Compound  Symmetry  System  Theory  Remark  Result
Ba3Se2Po  P-3m1  -  DFT (PBEsol)  -  B0 36 GPa
As1 Ca1 Mg1 Sb1 Sr1(110) surface  Cmc2₁  8.7 Å slab  HSE06 hybrid DFT  -  γ_surf 0.89 J/m^2
CoIn₅ intermetallic  I4/mcm  (100) surface plane, 10.4 Å slab  SevenNet-0 (machine-learned potential)  -  γ_surf 0.34 J/m^2
Rh₈Co intermetallic  I4/mmm  -  HISS  not the ground state  theoretical energy band gap 0.00 eV
Ga3BN3P  P3m1  neutral P vacancy, 32-atom cell  CAM-B3LYP  -  theoretical largest gap near EF 3.806 eV; theoretical energy gap between occupied and unoccupied states 3.806 eV; total magnetization of the cell 0.999 Bohr magnetons; maximum atom-resolved spin moment 0.323 Bohr magnetons
zirconium indium telluride (Zr₄InTe₈)  R3̄m  neutral native Te interstitial, supercell of 26 atoms  r2SCAN meta-GGA  -  electronic density of states near the Fermi level (within about 0.4 eV) 0.388 states/eV per atom
Sc2Ru4GaAl  P4/mmm  neutral Sc vacancy (site 2 of 2), 32-atom cell, from the pure elements  HSE06 hybrid DFT  doubtful: it includes the strain energy of another functional's geometry  energy of formation 2.11 eV
titanium tin sulfide (TiSnS₄)  P2₁/c  (001) surface plane, 12.2 Å slab  OFR2  -  theoretical smallest direct gap 0.436 eV
Co₂PtNi₃ intermetallic  Amm2  (010) surface plane, 7.7 Å slab  HSE06 hybrid DFT  doubtful: the run may have ended in a false, metastable or unconverged electronic or spin state  net magnetization 1.19 μ_B/atom
niobium silicide (Nb₅Si₃)  Fmmm  Ir dopant on a Nb site (site 1 of 3), sublattice concentration 1/20  rMS-RPBEl  doubtful: it includes the strain energy of another functional's geometry  substitution energy E_sub 0.34 eV
Ba₂LaRh intermetallic  P4/nmm  Ca dopant on a Ba site (13-fold site), sublattice concentration 1/16  HSE06 hybrid DFT  -  theoretical energy gap between occupied and unoccupied states 0.000 eV
Ti5In2Sb  I4/mmm  (100) surface, 6.2 Å film  DFT (PBEsol)  -  electronic density of states near the Fermi level (within about 0.2 eV) 1.261 states/eV per atom